Calculated properties

TiOCl (Pmmn, orthorhombic); r²SCAN+D4; net spin moment: 0.0 μ_B/atom
Pb(HF)(AsF6)2 (P21/c); r2SCAN; net spin moment: 0.0 μ_B/atom
FrGaF4 (I41/a, tetragonal); r2SCAN; net spin moment: 0.0 μ_B/atom
YPt2Sn (P63/mmc); r2SCAN; net spin moment: 0.0 μ_B/atom
glaserite-type Cs3NaMo2O8; r2SCAN; net spin moment: 0.0 μ_B/atom
PrGaO3 (Imma, orthorhombic); r2SCAN (remark: 4f moments left out); net spin moment: 0.0 μ_B/atom
ScHfCN (P4/nmm, tetragonal); r2SCAN; net spin moment: 0.0 μ_B/atom
ScInP2S6 (P21, monoclinic); HSE06+D3; net spin moment: 0.0 μ_B/atom
LaCuBi2 (P4/nmm, tetragonal); r2SCAN; net spin moment: 0.0 μ_B/atom
KCuNb2O6 (C2/m, monoclinic); r2SCAN; net spin moment: 0.0 μ_B/atom
CaCo2Si2 (I4/mmm, tetragonal); PBE; net spin moment: 0.0 μ_B/atom
Bi2Hf4N3 (P-3m1, trigonal); r2SCAN; net spin moment: 0.0 μ_B/atom
AlHF2 (P-1); r2SCAN; net spin moment: 0.0 μ_B/atom
Rb3GaTe3 (C2/m, monoclinic); r2SCAN; net spin moment: 0.0 μ_B/atom
YAcAl2O6 (R32); r2SCAN; net spin moment: 0.0 μ_B/atom
ZnPtV2O8 (C2/m, monoclinic); r2SCAN; net spin moment: 0.0 μ_B/atom
AgBe71 (P-62m, hexagonal); PBEsol; net spin moment: 0.0 μ_B/atom
IrTaO4 (P21212, orthorhombic); r2SCAN; net spin moment: 0.0 μ_B/atom
Ba2InN (Cmcm, orthorhombic); r²SCAN+rVV10; net spin moment: 0.0 μ_B/atom
NbVO5 (Pnma); r²SCAN+rVV10; net spin moment: 0.0 μ_B/atom
Li2TeO4 (P2/c, monoclinic); r2SCAN; net spin moment: 0.0 μ_B/atom
YZr2Ta3W4 (P4/mmm, tetragonal); r2SCAN; net spin moment: 0.0 μ_B/atom
LiCe2Os (Fm-3m, cubic); r²SCAN+rVV10; net spin moment: 0.3 μ_B/atom
white tin (Sn); r2SCAN; net spin moment: 0.0 μ_B/atom